Calculated properties

Si2H6/a-SiO2 with 4.1 surface OH groups per nm², non-dissociative adsorption, θ = 0.69 nm⁻² / r²SCAN+rVV10 (remark: one small patch, and a learned potential made the glass; the surface is metastable, as it has a lower form) / vacuum level shift on adsorption -0.01 eV
gas-phase reaction GaMe2(NHiPr) → GaMe2 + NHiPr / ωB97M(2)//PBE0-D3(BJ) (remark: not checked against measurements) / bond dissociation enthalpy at 298 K 373.9 kJ/mol
vacant O site near the boundary between non-crystalline SiO2 and non-crystalline InGaZnO4, at a depth of 1.2 Å in amorphous InGaZnO4 from interface 2 / DFT-HSE06 (remark: one site in one model; a metastable level; the glass itself may hold the carrier; this method missed its lab check) / transition level above valence band of amorphous InGaZnO4 (+1/0) 1.78 eV
gaseous InMe2Ph, name: dimethyl(phenyl)indium / ωB97X-D3(BJ) / Hirshfeld charge on the In atom 0.59 e / Hirshfeld charge on each methyl ligand -0.19 e / Hirshfeld charge on the phenyl ligand -0.21 e
hydroxylated monoclinic HfO2(-111), with 2.3 terminal OH and 2.3 bridging OH per nm², surface O atom (bonded to 2 H and Hf; donating an H bond to O; 0.4 Å above the adsorbate-free surface's top heavy atom) beside reacted BuPO3H2 (split into C4H10O3P (on Hf) and H (on O)), coverage 0.76 per nm² / HSE06 ΔSCF on r²SCAN+rVV10 geometries (remark: its lab check passed, but had no case like this; other products may be lower) / core-level O 1s binding energy (from the vacuum level of the adsorbate-free surface, calibrated to one measured line) 538.55 eV / core-level O 1s binding-energy shift (relative to the substrate's own line) 3.35 eV
the reaction Al(CH3CH(CH2)CH3)2(Cp)* → Al(CH3CH(CH2)CH3)2* + (Cp)* on Al-terminated θ-CuAl2(001) / harmonic transition-state theory on optB88-vdW//rev-vdW-DF2 (remark: the same calculation in rev-vdW-DF2 missed its lab check on barriers; an earlier saddle may be higher; no saddle was found on the path) / log10 of the forward rate constant in s⁻¹ (200 °C) 13.0 / log10 of the forward rate constant in s⁻¹ (300 °C) 13.1 / log10 of the forward rate constant in s⁻¹ (400 °C) 13.1 / log10 of the backward rate constant in s⁻¹ (300 °C, per site at unit coverages) 8.7 / log10 of the reaction probability per collision from the gas (300 °C) 0.0
SiBr3Cl on the Si-terminated (110) surface of Mo3Si / RPBE//rev-vdW-DF2 (remark: the same calculation in rev-vdW-DF2 missed its lab check) / adsorption energy (negative if bound) 0.42 eV / formation energy (against HCl(g), SiH4(g), HBr(g) and H2(g)) -2.23 eV
Al–O bond-breaking reaction between HF2⁻ and Al(OH)2(H2O)-OSi(OH)3 (aluminum silicate in the cluster approximation) under aqueous conditions, with 3 extra explicit water molecules and 1 M etchant, route where the new group first attaches to the metal / ωB97M-V/SMD//B3LYP-D4 (remark: this method missed its lab check; in ωB97M-V/SMD it lies below a neighboring minimum, so is no barrier from that side; includes the metal's uptake of water; the metal may hold too few waters; forms with a further bridge, which can be much lower, were left out) / Gibbs energy of the fourth transition state relative to the separated reactants (Al-O breaks, 25 °C) -46.8 kJ/mol